Computed values

Task: estimate the HSE06 ΔSCF on r²SCAN+rVV10 geometries result for an N atom (in C6H18N3Ti; bonded to 2 C and Ti) of the adsorbed product of the step O-H* + Ti(NMe2)4 → O-Ti(NMe2)3* + HNMe2 on hydroxylated m-ZrO₂(1̄11) slab with 4.5 bridge-bonded OH per nm² of surface (adsorption density 0.75 nm⁻²) (remark: its lab check passed, but had no case like this; the product may have lower forms).
Answer: core-level N 1s binding energy (from the vacuum level of the adsorbate-free surface, calibrated to one measured line) 402.26 eV

Task: estimate the DFT (PBEsol) result for layered hexagonal (held flat) Zn0.67Mg0.33O with Zr on 2.08% of the cation sites and compensating vacancies on 2.08% of the cation sites (stress-free, one quasi-random Zn30Mg16ZrO48 cell) (remark: the same calculation in HSE06 missed its lab check).
Answer: calculated band gap (counting any defect levels) 1.49 eV

Task: estimate the PBEsol ΔSCF on r²SCAN+rVV10 geometries result for a Cl atom (in Cl2Si; bonded to Si) of the adsorbed product of the step SiCl3* → SiCl2* + Cl* (earlier: Si2Cl6 dissociates at its bond to SiCl3; SiCl3 = trichlorosilyl) on pristine (1̄11) facet of m-HfO₂ (adsorption density 0.76 nm⁻²) (remark: its lab check passed, but had no case like this; the product may have lower forms).
Answer: core-level Cl 2p3/2 binding energy (from the vacuum level of the adsorbate-free surface, calibrated to one measured line) 205.29 eV

Q: What does HSE06 on r²SCAN geometries give for an O atom (bonded to 1 In and 3 Zn; 3.19 Å from the defect) at an O vacancy holding one H (charge +1; as H on metal; the missing O was bonded to 4 Zn; nearest metals Zn at 1.9 Å, Zn at 2.0 Å, Zn at 2.0 Å, Zn at 3.0 Å and Zn at 3.5 Å) in In-Zn-O in the amorphous phase (In:Zn at. ratio 1:3) (remark: such values missed their lab check; a learned potential made the glass)?
A: The quadrupole coupling C_Q of ¹⁷O is 2.33 MHz.